Calculated properties

| Formula | Symmetry | System | Method | Result |
|---|---|---|---|---|
| ScInO3 | R32 | - | mBJ | m_e* 0.48 m_e |
| Ba6ZrSnO2 | P4/mmm, no. 123 | under uniaxial strain of +3% in the [001] direction | DFT (LDA) | a 5.303 Å; c 11.13 Å; density 5.657 g cm⁻³; average distance from each atom to its closest neighbor 2.897 Å; shortest Ba–neighbor distance in the first coordination shell 2.652 Å; first-shell Ba bond distance (max.) 2.882 Å |